Computed values

Formula, Symmetry, System, Theory, Remark, Result
NbTaLiNaO₆, #146, -, SevenNet-0 (machine-learned potential), -, E_f -2.6 eV/atom
iron titanium oxide Fe₂TiO₅, #63, "(0 0 1) face, t_film = 15.2 Å", PBE, not the ground state, net magnetic moment μ 1.2 μB per atom